Computed values

Task: estimate the transition-state theory on r²SCAN+rVV10 (no better than guessing on published processes) result for the initial uptake of bis(cyclopentadienyl)ruthenium after the inhibitor acetylacetone (enol) (100 Pa; a layer with a one-molecule gap in each cell wherever it stays) on bare TiN(100) surface relative to an amorphous Si₃N₄ surface with NH₂ and NH densities of 4.3 and 4.3 nm⁻² (P_prec = 10 Pa) (remark: this method missed its lab check on sticking probabilities; first steps on ideal surfaces, not a film's selectivity; one patch of a glass that a learned potential made; the limits are for a further step that takes 1 s or no time; the slab has a lower form; this approach missed its lab check on selectivity; uptake on TiN(100) may be too low).
Answer: lower bound on log10 of the TiN(100):Si₃N₄ uptake-rate ratio at 150 °C -5.3, lower bound on log10 of the TiN(100):Si₃N₄ uptake-rate ratio at 250 °C -6.5, lower bound on log10 of the TiN(100):Si₃N₄ uptake-rate ratio at 350 °C -7.3, upper-bound log10 uptake-rate ratio TiN(100)/Si₃N₄ at 150 °C 1.7, upper-bound log10 uptake-rate ratio TiN(100)/Si₃N₄ at 250 °C 1.6 and upper-bound log10 uptake-rate ratio TiN(100)/Si₃N₄ at 350 °C 1.5